Computed values

When silicon incorporated on the aluminum sublattice in Ni₅Al₂Ge (C2/m) (1 in 8) is calculated with r²SCAN+rVV10 (remark: doubtful: the average over energy may be far from the value at the Fermi level itself, and can even change the other way), the density of electronic states g(E) within roughly 0.4 eV on either side of the Fermi level is 0.528 states/eV per atom. We ran r²SCAN+SOC on MgY₃Pd₄ (P4/mmm) and found that its density of electronic states g(E) within roughly 0.4 eV on either side of the Fermi level is 0.492 states/eV per atom. We ran r2SCAN on the neutral tellurium vacancy in Sr₄SbTe₃ (Pm3̄m) (32-atom cell) and found that its density of electronic states g(E) within roughly 0.4 eV on either side of the Fermi level is 0.459 states/eV per atom. We ran r²SCAN+SOC on zinc incorporated on the aluminum sublattice (next to 6 Ni) in Pt₂Ni₂Cu₂Al₉ (P3̄m1) (1 in 27) and found that its density of electronic states g(E) within roughly 0.4 eV on either side of the Fermi level is 0.207 states/eV per atom. We ran r2SCAN on Nb substituting for V in VCo3 (Pm-3m) (1 in 8) and found that its density of electronic states g(E) within roughly 0.4 eV on either side of the Fermi level is 0.802 states/eV per atom. When a neutral W-on-V antisite in V2WB6 (P6/mmm) (27-atom cell) is calculated with PBEsol, the density of electronic states g(E) within roughly 0.4 eV on either side of the Fermi level is 0.453 states/eV per atom. When La substituting for Ba in BaMgAu (P-6m2) (1 in 8) is calculated with optB88-vdW, the density of electronic states g(E) within roughly 0.4 eV on either side of the Fermi level is 0.718 states/eV per atom. When a neutral Al vacancy (next to 4 Al, 4 Pt and 4 Ti) in Ti2PtAl3 (Cmmm) (36-atom cell) is calculated with v2-sregTM, the density of electronic states g(E) within roughly 0.4 eV on either side of the Fermi level is 0.657 states/eV per atom. We ran HSE06 on Y₃Ag₂Ga (C2/m) and found that its density of electronic states g(E) within roughly 0.4 eV on either side of the Fermi level is 0.606 states/eV per atom. When Mg2Ir5ZnB2 (P4/mbm) is calculated with r2SCAN (remark: doubtful), the density of electronic states g(E) within roughly 0.4 eV on either side of the Fermi level is 0.336 states/eV per atom. We ran HSE06 on potassium incorporated on the lanthanum sublattice (12-fold site) in La₅Ag₂Sn (I4/mcm) (1 in 20) and found that its density of electronic states g(E) within roughly 0.4 eV on either side of the Fermi level is 0.955 states/eV per atom. When silicon incorporated on the aluminum sublattice (8-fold site) in HfNi₄Al₃ (R3̄m) (1 in 12) is calculated with r²SCAN+SOC, the density of electronic states g(E) within roughly 0.4 eV on either side of the Fermi level is 0.521 states/eV per atom.